Compound; Symmetry; System; Method; Remark; Result; experiment
YScO3; R32; N substituting for O (site 1 of 2), 1 in 18; GGA-PBEsol; -; "theoretical largest gap near EF 2.953 eV; theoretical energy gap between occupied and unoccupied states 0.430 eV"; YScO3 (amorphous): band gap = 6.0 eV (film)
(100) theta-alumina surface; C2/m; 17.4 Å slab; r²SCAN; -; ionization potential 7.12 eV; -
clausthalite (lead selenide); -; (110) slab, 8.7 Å slab; SevenNet-l3i5 (machine-learned potential); -; γ_surf 0.23 J/m2; -
ordered WS₁.₅Se₀.₅; Cm; two-dimensional crystal, 2 ML; r2SCAN+rVV10; doubtful; EA 4.41 eV; -